| Formula | Symmetry | Method | Result |
|---|---|---|---|
| CaLaPd4Ga2 | P-6m2 | DFT-r2SCAN | occupation n_5d per La atom 2.0; centroid of the occupied La 5d PDOS (EF = 0) -2.56 eV; occupation n_4f per La atom 0.2; centroid of the occupied La 4f PDOS (EF = 0) -2.41 eV; occupation n_4d per Pd atom 9.3; centroid of the occupied Pd 4d PDOS (EF = 0) -3.27 eV |
| C12H14N2O6S | C2/c | r²SCAN+rVV10 | occupation n_2p per N atom 3.4; occupied N 2p band center relative to the valence band maximum -5.91 eV; occupation n_3p per S atom 1.5; occupied S 3p band center relative to the valence band maximum -8.07 eV |
| LaFeRuP2 | I-4m2 | DFT-r2SCAN | occupation n_5d per La atom 2.2; centroid of the occupied La 5d PDOS (EF = 0) -2.94 eV; occupation n_4f per La atom 0.2; centroid of the occupied La 4f PDOS (EF = 0) -1.89 eV; occupation n_3d per Fe atom 7.0; centroid of the occupied Fe 3d PDOS (EF = 0) -1.88 eV |
| CuMoO4 | Cmcm | r²SCAN+U | occupation n_3d per Cu atom 9.1; occupied Cu 3d band center relative to the valence band maximum -3.19 eV; occupation n_4d per Mo atom 3.4; occupied Mo 4d band center relative to the valence band maximum -3.96 eV; occupation n_2p per O atom 4.8; occupied O 2p band center relative to the valence band maximum -2.62 eV |
| Y3Sc | P63/mmc | DFT-r2SCAN | occupation n_4d per Y atom 2.1; centroid of the occupied Y 4d PDOS (EF = 0) -1.03 eV; occupation n_3d per Sc atom 1.6; centroid of the occupied Sc 3d PDOS (EF = 0) -0.85 eV |
| PbSe3 | Pnma | r²SCAN+rVV10 | occupation n_6s per Pb atom 1.9; centroid of the occupied Pb 6s PDOS (EF = 0) -8.09 eV; occupation n_6p per Pb atom 1.6; occupation n_4p per Se atom 4.2; centroid of the occupied Se 4p PDOS (EF = 0) -3.55 eV |
| C32H16GeI4N8 | P-1 | r²SCAN+rVV10 | occupation n_4s per Ge atom 0.9; occupied Ge 4s band center relative to the valence band maximum -10.73 eV; occupation n_4p per Ge atom 1.5; occupied Ge 4p band center relative to the valence band maximum -5.83 eV; occupation n_2p per C atom 2.7; occupied C 2p band center relative to the valence band maximum -5.47 eV |
| MoP2O8 | P21212 | r²SCAN+rVV10 | occupation n_4d per Mo atom 3.4; occupied Mo 4d band center relative to the valence band maximum -3.40 eV; occupation n_3p per P atom 1.1; occupied P 3p band center relative to the valence band maximum -6.19 eV; occupation n_2p per O atom 4.8; occupied O 2p band center relative to the valence band maximum -2.91 eV |
| NaLiMgCl4 | Imma | DFT-r2SCAN | occupation n_3p per Cl atom 5.8; occupied Cl 3p band center relative to the valence band maximum -1.20 eV |
| SrThP2 | R-3m | r²SCAN+rVV10 | occupation n_6d per Th atom 2.5; occupation n_5f per Th atom 0.5; occupied Th 5f band center relative to the valence band maximum -0.86 eV; occupation n_3p per P atom 4.2; occupied P 3p band center relative to the valence band maximum -1.31 eV |
| MnIr3 | Pmmm | DFT-r2SCAN | occupation n_3d per Mn atom 5.6; centroid of the occupied Mn 3d PDOS (EF = 0) -3.07 eV; occupation n_5d per Ir atom 7.9; centroid of the occupied Ir 5d PDOS (EF = 0) -3.75 eV |
| LiInCl4 | C2/m | r²SCAN+rVV10 | occupation n_5s per In atom 0.8; occupied In 5s band center relative to the valence band maximum -5.77 eV; occupation n_5p per In atom 1.4; occupation n_3p per Cl atom 5.5; occupied Cl 3p band center relative to the valence band maximum -1.43 eV |
| BaHf4(PO4)6 | R-3 | DFT-r2SCAN | occupation n_2p per O atom 5.0; occupied O 2p band center relative to the valence band maximum -2.57 eV |
| La2Au4Ge3Bi | P-4m2 | DFT-r2SCAN | occupation n_6p per Bi atom 3.3; centroid of the occupied Bi 6p PDOS (EF = 0) -3.63 eV |
| Sc4CTe2Se | P2/m | DFT-r2SCAN | occupation n_3d per Sc atom 1.9; centroid of the occupied Sc 3d PDOS (EF = 0) -2.83 eV; occupation n_2p per C atom 3.5; centroid of the occupied C 2p PDOS (EF = 0) -2.61 eV; occupation n_5s per Te atom 1.7; centroid of the occupied Te 5s PDOS (EF = 0) -11.99 eV |
| Ni2HfSnO6 | R3 | r²SCAN+U | occupation n_3d per Ni atom 8.2; occupied Ni 3d band center relative to the valence band maximum -2.50 eV; occupation n_5d per Hf atom 1.7; occupied Hf 5d band center relative to the valence band maximum -3.79 eV; occupation n_5s per Sn atom 0.6; occupied Sn 5s band center relative to the valence band maximum -6.75 eV |